Task: estimate the RPBE against the same structure relaxed again result for AsRhTi in Pnma (compare: structure).
Answer: RPBE energy above the lower-energy polymorph in the attempt's report 15 meV atom⁻¹